Crystal & Space group & observed & Method & Remark & Result \\
\hline
NbMo2Al9 & Fmmm & - & r2SCAN meta-GGA & - & density 4.809 g/cm³; mean distance to the nearest neighbour 2.664 Å; lattice constant a 5.370 Å; lattice constant b 8.404 Å; lattice constant c 16.15 Å; mean distance from Nb to its 12 nearest neighbours 2.797 Å \\
Al$_4$Mo & R$\bar{3}$m & Al4Mo (Cm): density 4.287 g/cm³ (X-ray) & r2SCAN meta-GGA & - & density 4.277 g/cm³; mean distance to the nearest neighbour 2.778 Å; lattice constant a 2.812 Å; lattice constant c 34.68 Å; mean distance from the Mo site to its 12 nearest neighbours 2.783 Å \\
MgMn$_2$P$_2$ & P$\bar{3}$m1 & - & DFT (PBEsol) & - & density 4.514 g/cm³; mean distance to the nearest neighbour 2.299 Å; lattice constant a 3.682 Å; lattice constant c 6.146 Å; mean distance from the Mg site to its 6 nearest neighbours 2.720 Å \\
ClF$_5$Sn$_2$ & I4mm & - & DFT (PBEsol) & - & density 3.443 g/cm³; mean distance to the nearest neighbour 2.088 Å; lattice constant a 6.067 Å; lattice constant c 9.641 Å; mean distance from the Sn site to its 5 nearest neighbours 2.173 Å \\
Pt$_2$STe$_3$ & P$\bar{3}$m1 & - & r2SCAN+D3(BJ) & - & density 9.405 g/cm³; mean distance to the nearest neighbour 2.581 Å; lattice constant a 7.795 Å; lattice constant c 5.402 Å; mean distance from S to its 3 nearest neighbours 2.452 Å; mean distance from Te to its 3 nearest neighbours 2.683 Å \\
AsCu$_5$Y & P4/mmm & - & r2SCAN meta-GGA & - & density 7.148 g/cm³; mean distance to the nearest neighbour 2.573 Å; lattice constant a 4.071 Å; lattice constant c 6.751 Å; mean distance from the Cu site to its first shell of neighbours 2.699 Å \\
cubic BaNbO$_3$ & - & a = 4.093 Å (perovskite, second of two samples, powder diffraction) & DFT (PBEsol) & - & density 6.843 g/cm³; mean distance to the nearest neighbour 2.205 Å; lattice constant a 4.072 Å; mean distance from the Nb site to its 6 nearest neighbours 2.036 Å \\
Bi$_2$GaIn & P3m1 & - & r2SCAN meta-GGA & - & density 7.087 g/cm³; mean distance to the nearest neighbour 2.801 Å; lattice constant a 4.621 Å; lattice constant c 7.634 Å; mean distance from the Bi site to its 4 nearest neighbours 2.842 Å \\
Al$_5$CuW$_4$ & P4/mmm & - & r2SCAN meta-GGA & - & density 10.30 g/cm³; mean distance to the nearest neighbour 2.640 Å; lattice constant a 3.309 Å; lattice constant c 13.75 Å; mean distance from the W site to its first shell of neighbours 2.809 Å \\
Pt$_2$Se$_4$Te$_2$W & C2/m & - & rVV10 & - & density 8.702 g/cm³; mean distance to the nearest neighbour 2.610 Å; lattice constant a 6.869 Å; lattice constant b 11.38 Å; lattice constant c 5.594 Å; β of the conventional cell 92.53 ° \\
Cu2Au3Sn & C2/m & - & DFT (PBEsol) & - & density 14.34 g/cm³; mean distance to the nearest neighbour 2.698 Å; mean distance from Cu to its 12 nearest neighbours 2.818 Å; mean distance from Au to its 12 nearest neighbours 2.843 Å \\
HgMg$_2$O$_3$ & C2/c & - & r2SCAN meta-GGA & - & density 7.351 g/cm³; mean distance to the nearest neighbour 2.111 Å; lattice constant a 5.604 Å; lattice constant b 9.408 Å; lattice constant c 5.489 Å; β of the conventional cell 111.9 ° \\
MnP & Cmcm & MnP (Pnma): density 5.706 g/cm³ (X-ray) & r2SCAN meta-GGA & - & density 6.297 g/cm³; mean distance to the nearest neighbour 2.217 Å; lattice constant a 2.939 Å; lattice constant b 7.832 Å; lattice constant c 3.936 Å; mean distance from the Mn site to its 7 nearest neighbours 2.361 Å \\
Mn3Sn & Pm-3m & - & r2SCAN meta-GGA & not the ground state & density 7.075 g/cm³; mean distance to the nearest neighbour 2.865 Å; lattice constant a 4.052 Å; mean distance from the Sn site to its 12 nearest neighbours 2.865 Å \\
ClNSrZn & Cm & - & DFT (PBEsol) & - & density 4.824 g/cm³; mean distance to the nearest neighbour 2.435 Å; mean distance from Zn to its 3 nearest neighbours 2.159 Å \\
Al$_2$BiO$_8$Sb & Cmmm & - & r2SCAN meta-GGA & - & density 6.652 g/cm³; mean distance to the nearest neighbour 1.934 Å; lattice constant a 6.376 Å; lattice constant b 6.483 Å; lattice constant c 6.193 Å; mean distance from the Al site to its 6 nearest neighbours 1.930 Å \\
In$_2$NiZr$_6$ & P$\bar{6}$2m & - & r2SCAN meta-GGA & - & density 7.134 g/cm³; mean distance to the nearest neighbour 2.844 Å; lattice constant a 8.084 Å; lattice constant c 3.437 Å; mean distance from the Ni site to its 6 nearest neighbours 2.621 Å \\
BiK$_3$MgO$_6$Zn & C2 & - & HSE06 hybrid DFT & - & density 5.184 g/cm³; mean distance to the nearest neighbour 2.265 Å; lattice constant a 5.572 Å; lattice constant b 9.676 Å; lattice constant c 6.355 Å; β of the conventional cell 106.8 ° \\
BiI$_6$InK$_2$ & R3 & - & HSE06 hybrid DFT & - & density 4.006 g/cm³; mean distance to the nearest neighbour 3.217 Å; lattice constant a 8.626 Å; lattice constant c 22.45 Å; mean distance from I to its 4 nearest neighbours 3.436 Å \\
Cl$_6$Fr$_2$LiTl$_3$ & Amm2 & - & r2SCAN meta-GGA & - & density 4.740 g/cm³; mean distance to the nearest neighbour 2.968 Å; lattice constant a 6.481 Å; lattice constant b 6.641 Å; lattice constant c 20.82 Å; mean distance from the Li site to its first shell of neighbours 2.253 Å \\
Br$_2$Pt & P2$_1$/c & Br2Pt (phase not stated): density 6.652 g/cm³ & r2SCAN meta-GGA & - & density 6.801 g/cm³; mean distance to the nearest neighbour 2.442 Å; lattice constant a 6.141 Å; lattice constant b 8.698 Å; lattice constant c 6.612 Å; β of the conventional cell 101.0 ° \\
ZrSi2C3 & Imm2 & - & r2SCAN meta-GGA & - & density 4.183 g/cm³; mean distance to the nearest neighbour 1.930 Å; lattice constant a 3.211 Å; lattice constant b 9.925 Å; lattice constant c 4.569 Å; mean distance from the Zr site to its 4 nearest neighbours 2.189 Å \\
CdMgSe$_2$Te$_4$Zn$_4$ & C222 & - & HSE06 hybrid DFT & - & density 5.152 g/cm³; mean distance to the nearest neighbour 2.612 Å; lattice constant a 6.099 Å; lattice constant b 18.48 Å; lattice constant c 6.099 Å; mean distance from Cd to its 4 nearest neighbours 2.805 Å \\
InPb & P4/mmm & - & r2SCAN meta-GGA & - & density 9.255 g/cm³; mean distance to the nearest neighbour 3.425 Å; lattice constant a 3.485 Å; lattice constant c 4.756 Å; mean distance from the Pb site to its 12 nearest neighbours 3.445 Å \\